Simulation summary

gaseous In(OAc)3⁺, doublet, rearranged, cation of: tris(acetato)indium
functional: ωB97X-D3(BJ)
shortest In-O distance: 2.120 Å

a free-standing (-101) film of 8 cation layers cut from monoclinic (P21/c) ZrO2, with 1 × (O replaced by NH) on each face per 35 Å² cell
functional: PBEsol on r2SCAN+rVV10 geometries
remark: not checked against measurements
surface energy (mean of both faces, relative to the crystal and free NH3 and H2O at 0 K): 1.82 J/m²
energy relative to the bulk monoclinic (P21/c) phase and free NH3 and H2O at 0 K: 501.7 meV per cation
energy change from the bare film (per O replaced by NH, taking up NH3 and giving off H2O, negative if favorable): 1.051 eV

an isolated pair of neutral As and Y atoms, lowest electronic state found, relative to the separate atoms
functional: scalar-relativistic ωB97M-V
remark: not checked against measurements
interaction energy (1.3 Å apart): 46.98 eV
interaction energy (1.4 Å apart): 30.92 eV
interaction energy (1.5 Å apart): 20.43 eV
interaction energy (1.6 Å apart): 12.93 eV
interaction energy (1.8 Å apart): 4.275 eV
interaction energy (2 Å apart): -0.093 eV

CuCl2 (001) surface, reaction CuI* + Cl* → Cu vacancy + CuClI(g) at a top Cu atom (originally bonded to 4 Cl), 1.67 nm² surface cell
functional: r2SCAN+rVV10
remark: not checked against measurements; a lower magnetic state may exist
desorption energy of the etch product: 3.33 eV